formula; space group; system; functional; result
β-anhydrous magnesium chloride; -; isolated sheet, layer count 2; PBE+D3(BJ); "mean distance to the nearest neighbour 2.502 Å; height between the outermost atoms 8.638 Å; mean spacing of the layers 5.876 Å"
Zn2SSe; P3m1; (11-20) surface, 9.9 Å film; DFT-PBE; "mean distance to the nearest neighbour 2.347 Å; distance between the film's outermost nuclei 8.403 Å; shortest distance between two atoms 2.264 Å"
fcc iridium; Fm-3m, cubic; (001) slab, 13.4 Å thick layer; DFT-PBEsol; "mean distance to the nearest neighbour 2.670 Å; distance between the film's outermost nuclei 11.34 Å; shortest distance between two atoms 2.642 Å"
LiAuSn2; P-3m1; (10-10) surface, 11.2 Å film; DFT (LDA); "mean distance to the nearest neighbour 2.642 Å; distance between the film's outermost nuclei 8.967 Å; shortest distance between two atoms 2.579 Å"
ZnGeN2; R-3m; (10-10) surface, 4.3 Å film; DFT-r2SCAN; "mean distance to the nearest neighbour 1.929 Å; distance between the film's outermost nuclei 4.911 Å; shortest distance between two atoms 1.870 Å"
Cl4 Mg1 Na2; Pbam, orthorhombic; (100) slab, 17.2 Å thick layer; DFT-PBEsol; "mean distance to the nearest neighbour 2.554 Å; distance between the film's outermost nuclei 16.80 Å; shortest distance between two atoms 2.384 Å"
Ga1 Se1 Te1 Tl1; R3m, rhombohedral; isolated sheet, layer count 2; PBE+D3(BJ); "mean distance to the nearest neighbour 2.672 Å; height between the outermost atoms 13.51 Å; mean spacing of the layers 8.252 Å"
Fe3 Ni2; -; slab model of the (0001) surface, t_film ≈ 8 Å, surface ∥ parent {111}_cubic, outermost Fe → Ru; DFT-PBE; "mean distance to the nearest neighbour 2.380 Å; height between the outermost atoms 7.333 Å; distance from a replaced site to the nearest atom of the rest of the film 2.436 Å"
Sc3InN4; R-3m; (11-20) surface, 6.4 Å film; DFT-PBEsol; "mean distance to the nearest neighbour 2.083 Å; distance between the film's outermost nuclei 4.804 Å; shortest distance between two atoms 2.043 Å"
TiWTe8; P422; (100) surface, 19.3 Å film; DFT-PBEsol; "mean distance to the nearest neighbour 2.825 Å; distance between the film's outermost nuclei 17.07 Å; shortest distance between two atoms 2.805 Å"
Mg1 S1 Sn1 Te1; R3m, rhombohedral; (11-20) slab, 14.2 Å thick layer; DFT (LDA); "mean distance to the nearest neighbour 2.610 Å; distance between the film's outermost nuclei 13.54 Å; shortest distance between two atoms 2.440 Å"
Ga1 In1 S3; Cm, monoclinic; (010) slab, 5.7 Å thick layer; DFT-PBE; "mean distance to the nearest neighbour 2.346 Å; distance between the film's outermost nuclei 6.910 Å; shortest distance between two atoms 2.242 Å"
SnGe2SeTe2; P3m1; (11-20) surface, 8.3 Å film; DFT-PBEsol; "mean distance to the nearest neighbour 2.708 Å; distance between the film's outermost nuclei 6.530 Å; shortest distance between two atoms 2.590 Å"
CsCl-type CaCd; -; (110) slab, 8.0 Å thick layer; DFT-PBEsol; "mean distance to the nearest neighbour 3.214 Å; distance between the film's outermost nuclei 5.393 Å; shortest distance between two atoms 3.161 Å"
RhGe; Pnma; (100) surface, 8.6 Å film; DFT-PBE; "mean distance to the nearest neighbour 2.469 Å; distance between the film's outermost nuclei 7.602 Å; shortest distance between two atoms 2.434 Å"
rock-salt lutetium monobismuthide; Fm-3m, cubic; (001) slab, 6.2 Å thick layer; DFT-PBE; "mean distance to the nearest neighbour 3.095 Å; distance between the film's outermost nuclei 3.660 Å; shortest distance between two atoms 3.095 Å"